Q: What does PBEsol give for Cu2 Mg1 Si2 Sr1 (space group P-3m1) (on the lattice of SrMgPt2Si2)?
A: The density of states within about 0.2 eV of the Fermi level is 0.414 states/eV per atom, the Drude plasma energy (mean over directions) is 4.585 eV, the Drude plasma energy (in the basal plane) is 4.825 eV, the Drude plasma energy (along c) is 4.062 eV, the resistivity times mean free path, ρλ (mean over directions) is 14.98 10⁻¹⁶ Ω m² and the resistivity times mean free path, ρλ (in the basal plane) is 13.86 10⁻¹⁶ Ω m².

Task: estimate the LDA result for Al3 O7 P1 (space group R3m).
Answer: hole mass (harmonic mean over directions) 2.627 m_e

Task: estimate the PBEsol result for Al1 In2 La1 Zn1 (space group I4mm).
Answer: bulk modulus 68 GPa

Task: estimate the MACE-MPA-0+D3(BJ) (machine-learned potential) result for cinnabar-type HgSe (+3% biaxial strain in the (11-20) plane).
Answer: lowest optical phonon at the zone centre (negative if imaginary) 10.75 cm⁻¹

Q: What does r2SCAN give for Mo9 Nb1 W2 (space group Immm)?
A: The volume is 16 Å³ per atom.

Q: What does PBEsol give for V4C2PS (space group P-6m2)?
A: The bulk modulus is 233 GPa.

Q: What does PET-OMAD-S (machine-learned potential) give for CuPt-ordered InGaAs2 (space group R3m)?
A: The volume is 26 Å³ per atom.

In the lab, Ta2O5 (phase not stated) shows a thermal conductivity of 0.2 W/(m K) (thin film coating, photothermal displacement).
Q: What does PET-OMat-S (machine-learned potential) give for Ta2O5 (space group Pmmn) (-3% biaxial strain in the (001) plane)?
A: The mean lattice thermal conductivity at 300 K is 5.982 W/(m K) and the mean lattice thermal conductivity at 300 K with a single isotope of each element is 5.988 W/(m K).

Q: What does AM05 give for Mn2 Sb2 Sr1 (space group P-3m1) (+2% biaxial strain in the (0001) plane, other dimensions held) (remark: not the ground state)?
A: The density of states within about 0.2 eV of the Fermi level is 1.310 states/eV per atom, the spin polarisation near the Fermi level is -54.37 % and the largest spin moment on one atom is 3.488 μB.

Q: What does PET-MAD-S 1.6 (machine-learned potential) give for MgHgTe2 (space group Pmn21) (at 2 GPa)?
A: The lowest optical phonon at the zone centre (negative if imaginary) is 17.30 cm⁻¹.

Task: estimate the r2SCAN result for O1 Sr2 Te1 (space group P4/nmm).
Answer: elastic constant C33 89.36 GPa, elastic constant C44 16.99 GPa and Poisson's ratio (Hill average) 0.326

Task: estimate the r2SCAN result for Li3 Zn1 (space group I4/mmm).
Answer: volume 16 Å³ per atom

Q: What does PBEsol give for Be1 Mg3 S1 Te3 (space group R3m)?
A: The formation energy is -0.8 eV per atom.

Q: What does mBJ give for C2 Si1 Ti1 (space group P-4m2)?
A: The mean electron effective mass is 0.62 electron masses.

Task: estimate the LDA result for Ag1 In1 S1 Te1 (space group Cc).
Answer: formation energy -0.3 eV per atom

Task: estimate the r²SCAN+D3(BJ) result for Se2 Te1 (space group C2) (-2% uniaxial strain along [010]) (remark: without LO-TO splitting).
Answer: highest zone-center phonon frequency 200 cm⁻¹

Q: What does HSE06 give for Mn1 O4 Sr2 (space group I4/mmm) (+1.2% biaxial strain in the (100) plane) (remark: not the ground state)?
A: The calculated band gap is 1.1 eV.

Q: What does r2SCAN give for Cu2ZnHfS4 (space group I-42m)?
A: The density is 5.255 g/cm³, the mean distance to the nearest neighbour is 2.324 Å, the lattice constant a is 5.451 Å, the lattice constant c is 10.62 Å and the mean distance from the Hf site to its 4 nearest neighbours is 2.409 Å.

Q: What does HSE06 give for C4 Nb3 Zr1 (space group Pm-3m) (remark: without LO-TO splitting)?
A: The highest zone-center phonon frequency is 664 cm⁻¹.

Q: What does HSE06 give for Ge2 Mo1 Ni2 Pd1 (space group P4mm)?
A: The calculated band gap is 0.0 eV.

Q: What does HSE06 give for Cd3S2Te (space group Imm2)?
A: The lattice constant a is 4.319 Å, the lattice constant b is 12.97 Å, the lattice constant c is 6.090 Å, the density is 5.149 g/cm³, the mean distance to the nearest neighbour is 2.595 Å and the mean distance from Cd to its 4 nearest neighbours is 2.649 Å.

Q: What does PBEsol give for InBN2 (space group P-4m2)?
A: The bulk modulus is 219 GPa.

Task: estimate the r2SCAN result for Ba2Au2Sn (space group Immm) (-3% biaxial strain in the (100) plane).
Answer: lowest optical phonon at the zone centre (negative if imaginary) 51.85 cm⁻¹

Task: estimate the PBEsol result for Ba1 Cl1 O6 Rb1 Sr1 (space group R3m).
Answer: volume 16 Å³ per atom

Q: What does HSE06 give for C2 Nb3 (space group R-3c)?
A: The density of states within about 0.2 eV of the Fermi level is 0.428 states/eV per atom.

Task: estimate the PBEsol result for Co1 Ir1 O6 Y1 (space group P312) (remark: not the ground state).
Answer: calculated band gap 0.0 eV

Task: estimate the evGW@r²SCAN result for Al2 Cu1 Li1 Se4 (space group I-4).
Answer: calculated band gap 3.3 eV

Task: estimate the LDA result for Au3 Ta2 (space group Fmmm).
Answer: density of states within about 0.4 eV of the Fermi level 0.670 states/eV per atom

Q: What does SevenNet-0 (machine-learned potential) give for Ba1 Si2 (space group P6/mmm) (-2% biaxial strain in the (11-20) plane)?
A: The energy relative to the unstrained cell is 2.660 meV/atom and the mean in-plane stress, positive in tension is -0.886 GPa.

Q: What does PET-OMat-S (machine-learned potential) give for Ga1 La2 Mg1 N1 (space group P4/mmm)?
A: The highest zone-centre vibration of the computed cell is 430.5 cm⁻¹.

Task: estimate the rVV10 result for H2InI5 (space group P1).
Answer: bulk modulus 10 GPa

Task: estimate the PET-MAD-S 1.6 (machine-learned potential) result for C1 Si1 Ta2 (space group R-3m).
Answer: volume 14 Å³ per atom